Y3Zn2Si4 (space group C2/m) by r2SCAN meta-GGA → mean Bader charge on yttrium atoms 1.62 e, mean Bader charge on zinc atoms -0.58 e, mean Bader charge on silicon atoms -0.93 e
PrCdSbO (space group P4/nmm) by r²SCAN shifted to the HSE06 gap → n(0) 3.25, high-frequency dielectric constant 10.6, n at 589 nm 4.06, long-wavelength refractive-index anisotropy 0.008, 589 nm birefringence 0.364, threshold energy for direct absorption of 1 per micrometer 2.08 eV